Computed values

We ran rev-vdW-DF2 on Ir_Ti in TiSi2(131) (C54 phase, Si/Ti termination, site depth 2.8 Å) (axes a < b < c) and found that its z(Ir) − z(top atoms of clean surface) is -3.04 Å, its off-center displacement of Ir is 0.23 Å, its r(Ir–nearest Si) is 2.49 Å, its net charge on iridium (Bader partitioning) is -1.28 e and its largest atomic displacement in the host lattice is 0.47 Å.